* ZnPt6La2 [P-3m1]: DFT (r2SCAN) density of states within about 0.2 eV of the Fermi energy 0.312 states/eV per atom
* Al2MoNb3C2 [P3m1], Cr_Nb (site 1 of 3), 1/12 substitution: hybrid DFT (HSE06) substitution energy 2.6 eV
* Ga4InPd3La2 [C222], Pb_Ga (site 1 of 3), 1/12 substitution: hybrid DFT (HSE06) (remark: doubtful: it includes the strain energy of another functional's geometry) substitution energy 0.8 eV
* ordered Nb2.5Ta0.5Ge2 [P4/m]: DFT-PBEsol volume 16 Å³ per atom